DFT results

formula & space group & case & method & result & expt. \\
\hline
monoclinic cadmium manganese telluride CdMnTe₂ & Cm, No. 8 & +3.6% axial strain in the [010] direction & PBEsol & largest spin moment on one atom 4.124 μB; energy relative to the unstrained cell 4.641 meV/atom; uniaxial stress, positive in tension 1.316 GPa & - \\
hexagonal cadmium(II) telluride & P6₃/mmc, No. 194 & - & PBE & density 5.682 g/cm³; mean distance to the nearest neighbour 2.850 Å; lattice constant a 4.936 Å; lattice constant c 6.648 Å; shortest distance from Cd to another atom 2.850 Å & CdTe (zincblende, F-43m): density 5.87 g/cm³ \\